{"formula": "reduced-density amorphous InGaZnO4 (ρ = 5.53 g cm⁻³)", "case": "O atom (of those within 4 Å) whose 1s level changes most at an O vacancy (charge 0)", "xc": "LAK on r2SCAN geometries", "remark": "such values missed their lab check; a learned potential made the glass; some sites may ionize in a larger cell; some sites include a lasting rearrangement of the glass", "mean abs(C_Q) of ¹⁷O bonded to 1 In and 2 Ga (4 sites) [MHz]": 4.89, "size of the quadrupole coupling C_Q of ¹⁷O (mean over the 7 sites where it's bonded to 1 In, 1 Ga and 1 Zn) [MHz]": 3.96}